| Crystal | Symmetry | Case | Functional | Remark | Defect formation energy [eV] |
|---|---|---|---|---|---|
| Hf8C4N3 | C2/m | neutral vacant Hf site (next to 2 C and 3 N), 30-atom cell, chemical potentials of the pure elements | MACE-MPA-0 (machine-learned potential) | - | 4.2 |
| Ti3MnRh2 | P4/mmm | neutral Mn vacancy, 24-atom cell, from the pure elements | MACE-MPA-0 (machine-learned potential) | - | 2.1 |
| C3N | Cmmm | neutral vacant C site (site 1 of 2), C-rich case, periodic cell with 32 atoms | LDA | doubtful: it includes the strain energy of another functional's geometry | 8.4 |
| MoTiCN | P6_3mc | neutral vacant N site, 32-atom cell, chemical potentials of the pure elements | r2SCAN+D3(BJ)-ATM | - | 2.5 |